At the RPBE level, monoclinic Pb₅S₂I₆ (C2/m) (remark: it relaxed far from the starting structure) shows a heat of formation of -0.62 eV/atom.

Experiment gives LiBH4 (Pnma) a formation enthalpy of -190.8 kJ/mol (298 K). According to B3LYP, orthorhombic lithium tetrahydridoborate has a heat of formation of -0.42 eV/atom.

At the revPBE+D3 level, O'3-NaNiO2 (C2/m) shows a heat of formation of -1.12 eV/atom.

In the lab, ZnSiAs2 (I-42d) shows a formation enthalpy of -92.9 kJ/mol. At the GGA-PBEsol level, chalcopyrite ZnSiAs2 (I-42d) shows a heat of formation of -0.17 eV/atom.